First-principles data

DFT-r2SCAN run on amorphous InGaZnO4 (cooled at 270 K/ps), O atom (bonded to 1 In, 1 Ga and 1 Zn at 1.83 to 2.16 Å), defect-free, quenched sample 4 (remark: such values missed their lab check; a learned potential made the glass; the sign means little, as η is near 1) finished: quadrupole coupling C_Q of ¹⁷O = -4.62 MHz, field-gradient asymmetry η = 0.94
DFT-r2SCAN run on amorphous oxide with a metal composition of In:Ga:Zn = 3:1:2, O atom (bonded to 1 In and 2 Zn; to 2 In and 2 Zn without the defect; 2.67 Å from the defect) at an O vacancy holding one H (charge +1; as H on metal; the missing O was bonded to 3 In and 1 Zn; nearest metals Zn at 1.7 Å, In at 2.2 Å, In at 2.5 Å, In at 2.6 Å and In at 3.4 Å) (remark: such values missed their lab check; a learned potential made the glass; includes a lasting rearrangement of the glass; the sign means little, as η is near 1) finished: quadrupole coupling C_Q of ¹⁷O = -4.39 MHz, field-gradient asymmetry η = 0.90
DFT-r2SCAN run on amorphous oxide with a metal composition of In:Ga:Zn = 1:3:2, O atom (bonded to 3 Ga at 1.86 to 1.89 Å) (the lower in coupling of 2 such), no defects, quench #4 (remark: such values missed their lab check; a learned potential made the glass) finished: quadrupole coupling C_Q of ¹⁷O = 5.99 MHz, field-gradient asymmetry η = 0.24
DFT-r2SCAN run on amorphous oxide with a metal composition of In:Ga:Zn = 5:1:6, O atom (bonded to 3 In and 1 Zn; 3.19 Å from the defect) at an O vacancy holding two H (charge 0; as two H on metals; the missing O was bonded to 1 In, 1 Ga and 1 Zn; nearest metals Zn at 1.9 Å, Ga at 1.9 Å, In at 2.3 Å, Zn at 3.4 Å and Zn at 3.5 Å) (remark: such values missed their lab check; a learned potential made the glass) finished: quadrupole coupling C_Q of ¹⁷O = 2.08 MHz, field-gradient asymmetry η = 0.64
r2SCAN with semicore states run on amorphous oxide with a metal composition of In:Ga:Zn = 2:1:2, O atom (bonded to 1 In and 3 Zn at 1.98 to 2.13 Å), no defects, quench #2 (remark: such values missed their lab check; a learned potential made the glass; the sign means little, as η is near 1) finished: quadrupole coupling C_Q of ¹⁷O = -2.92 MHz
LAK on r2SCAN geometries run on amorphous oxide with a metal composition of In:Ga:Zn = 4:2:3, O atom (bonded to 3 Ga at 1.86 to 1.94 Å), no defects, quench #3 (remark: such values missed their lab check; a learned potential made the glass) finished: quadrupole coupling C_Q of ¹⁷O = 4.09 MHz
DFT-r2SCAN run on amorphous oxide with a metal composition of In:Ga:Zn = 2:2:1, O atom (bonded to 2 Ga and 1 Zn at 1.86 to 2.13 Å), no defects, quench #2 (remark: such values missed their lab check; a learned potential made the glass) finished: quadrupole coupling C_Q of ¹⁷O = 4.67 MHz, field-gradient asymmetry η = 0.57
LAK on r2SCAN geometries run on Ga2O3 with an amorphous structure, O atom (bonded to 4 Ga; 2.65 Å from the defect) at interstitial H (charge -1; as H on metal; nearest metals Ga at 1.6 Å, Ga at 2.0 Å, Ga at 2.7 Å, Ga at 2.8 Å and Ga at 3.2 Å) (remark: such values missed their lab check; a learned potential made the glass; usually not the lowest form at this charge; the sign means little, as η is near 1) finished: quadrupole coupling C_Q of ¹⁷O = -2.74 MHz
HSE06 on r2SCAN geometries run on amorphous In-Zn oxide (In:Zn = 5:1), O atom (bonded to 3 In and 1 Zn; 3.67 Å from the defect) at interstitial H (charge +1; as a hydroxyl; nearest metals In at 2.4 Å, Zn at 2.5 Å, In at 2.6 Å, Zn at 2.9 Å and In at 3.2 Å) (remark: such values missed their lab check; a learned potential made the glass) finished: quadrupole coupling C_Q of ¹⁷O = 2.83 MHz
LAK on r2SCAN geometries run on amorphous In-Ga-Zn oxide (In:Ga:Zn = 1:2:1), O atom (bonded to 2 In, 1 Ga and 1 Zn; 2.82 Å from the defect) at an O vacancy holding one H (charge +1; as H on metal; the missing O was bonded to 1 In, 2 Ga and 1 Zn; nearest metals Ga at 1.8 Å, In at 2.0 Å, Ga at 2.5 Å, Zn at 2.6 Å and Ga at 3.7 Å) (remark: such values missed their lab check; a learned potential made the glass; the sign means little, as η is near 1) finished: quadrupole coupling C_Q of ¹⁷O = 3.56 MHz
HSE06 on r2SCAN geometries run on amorphous In-Ga-Zn oxide (In:Ga:Zn = 1:3:6), O atom (bonded to 1 In and 2 Zn; 3.89 Å from the defect) at an O vacancy holding one H (charge -1; as H on metal; the missing O was bonded to 1 Ga and 3 Zn; nearest metals Ga at 1.7 Å, Zn at 2.0 Å, Zn at 2.7 Å, Zn at 3.1 Å and Zn at 3.2 Å) (remark: such values missed their lab check; a learned potential made the glass; it may ionize in a larger cell; metals trap two of the electrons, and in HSE06 such forms are almost never as stable as charge +1) finished: quadrupole coupling C_Q of ¹⁷O = 4.85 MHz
LAK on r2SCAN geometries run on amorphous Ga-Zn oxide (Ga:Zn = 1:1), O atom (bonded to 3 Ga; 2.42 Å from the defect) at an O vacancy holding two H (charge +2; as one H on metal and a hydroxyl; the missing O was bonded to 2 Ga and 2 Zn; nearest metals Ga at 1.8 Å, Zn at 2.6 Å, Zn at 2.9 Å, Ga at 3.0 Å and Zn at 3.1 Å) (remark: such values missed their lab check; a learned potential made the glass) finished: quadrupole coupling C_Q of ¹⁷O = 4.74 MHz